{"formula": "Pd2Zn(010) slab", "sg": "No. 62", "case": "6.3 Å slab", "xc": "PBE", "mean nearest-neighbor separation [Å]": 2.572, "slab thickness between the outermost nuclei [Å]": 4.221, "minimum nearest-neighbour distance [Å]": 2.545}
{"formula": "Cs6O2ICl(11-20) slab", "sg": "No. 187", "case": "12.2 Å slab", "xc": "LDA", "remark": "doubtful: it includes the strain energy of another functional's geometry", "surface energy γ [J m-2]": 0.15}
{"formula": "BiCuSeO(100) slab", "sg": "No. 129", "case": "5.9 Å slab", "experiment": "bulk BiCuSeO (ZrSiCuAs type, P4/nmm): band gap 0.8 eV (approximate)", "xc": "PBE+D3", "calculated energy gap [eV]": 0.00}
{"formula": "Rb2NiTe2(010) slab", "sg": "No. 71", "case": "12.3 Å slab", "xc": "PBE", "work function [eV]": 3.65}